DFT results

formula	symmetry	system	functional	mean nearest-neighbour (NN) distance of tellurium for a coordination number of 4 [Å]
monoclinic Cd$_{3}$ZnTeSSe$_{2}$	Pm	3/3 superlattice	DFT-PBEsol	2.709